crystal; space group; system; observed; method; remark; result
HgZn3Se4 (11-20) surface; No. 156; 8.1 Å thick layer; -; DFT (r2SCAN); -; surface energy 0.26 J m-2
LiBeAs; No. 186; neutral missing beryllium atom (VBe), 72-atom supercell, elemental reference states; -; DFT (LDA); doubtful: it includes the strain energy of another functional's geometry; defect formation energy 1.12 eV
Bi3SeS3 (0 1 0) surface; No. 11; 3.8 Å thick layer; -; HSEsol; -; E_vac − EF 4.65 eV
KZn4P3; No. 166; substitutional gallium on the zinc site (GaZn) (4-fold site), 1 of 16 replaced; -; hybrid DFT (HSE06); -; "computed width of the largest electronic gap close to EF 0.407 eV; computed E_LUMO − E_HOMO 0.000 eV"
Cs3Cl2Br (10-10) surface; No. 164; 12.8 Å thick layer; -; SCAN; -; computed minimum vertical band gap 4.144 eV
Al2PSb (1 1 0) surface; No. 26; 10.6 Å thick layer; -; SCAN+rVV10; -; ionization potential (IP) 5.47 eV
NbCoAl; No. 62; -; -; DFT (PBEsol); -; θD from elastic constants 322.0 K
chalcopyrite CuInSe2; -; substitutional cobalt on the indium site (CoIn), 1 of 10 replaced; -; DFT (PBEsol); -; "total spin moment ms of the cell 1.948 μ_B; largest local magnetic moment (spin contribution) 1.755 μ_B"
TiW4; I4/m; -; -; r2SCAN+rVV10; -; computed band gap 0.00 eV
rock-salt TiN; Fm-3m; -; longitudinal speed of sound = 9.4 km/s (Brillouin scattering), transverse speed of sound = 5.72 km/s (Brillouin scattering), Debye temperature = 636 K (B1, calorimetric, computed per mole of metal atoms only, low-temperature specific heat); SevenNet-l3i5 (machine-learned potential); -; "polycrystalline P-wave velocity 9.444 km/s; vt (polycrystal) 5.119 km/s; θD from elastic constants 800.1 K"
η-Ta2N3; -; -; -; DFT (r2SCAN); -; atomic volume 9.9 Å³ per atom
SnSi6CGe6; No. 1; -; -; HISS; -; density of states within about 0.4 eV of the Fermi energy 0.043 states/eV per atom